PBEsol ΔSCF on r2SCAN+rVV10 geometries predicts that a Xe atom (no bond to the surface) of reacted XeF2 (split into Xe (with no bond to the surface), F (on Ga) and F (on As)) on clean In0.5Ga0.5As(110) (surface coverage 0.69 nm⁻²) (remark: not checked against measurements; the alloy is an ordered stand-in; other products may be lower) has a xenon 3d5/2 core-electron binding energy shift (ΔCEBE) from Xe bonded to 2 F in gaseous XeF2 of -4.40 eV.